Simulation summary

| Crystal | Case | Functional | Remark | Result |
|---|---|---|---|---|
| SiO2(101) surface (α-cristobalite) bearing 4.9 OH/nm² as single silanols | reaction O-Ni(dmap)* + H2O → O-Ni(OH)* + Hdmap (co-reactant's ligand exchange; following O-H* + Ni(dmap)2 → O-Ni(dmap)* + Hdmap; the grafted Ni is bonded to one O of the surface; dmap = 1-dimethylamino-2-propoxo), 1.63 nm² cell | rev-vdW-DF2//r²SCAN+rVV10 | r2SCAN+rVV10 missed its lab check on barriers; a higher saddle may lie on the way; its electronic state is in doubt; the reference surface isn't in its lowest form; the reference surface relaxed to a lower form | apparent barrier referenced to separated reactants -0.05 eV |
| free-standing HfO2 slab (parent phase: tetragonal P42/nmc, orientation: (112), cation layers: 8) | indexed on a 3.6 × 3.6 × 5.2 Å cell, with 4 H2O taken up on each face per 36 Å² cell | r²SCAN on r²SCAN+rVV10 geometries | the same calculation in r2SCAN+rVV10 missed its lab check; the bare film is only metastable; it may have no barrier to the lower form; only metastable | binding energy per adsorbed H2O relative to the pristine film (negative for favorable binding) -1.396 eV |